First-principles data

When the Ni atom at the Σ3 twist boundary on the (110) plane of bcc Mo (solute coverage of one atom per 0.84 nm²) is calculated with RPBE (remark: the same calculation in r2SCAN missed its lab check), the segregation energy from a substitutional site in bulk Mo (negative if bound) (most stable site) is -0.36 eV.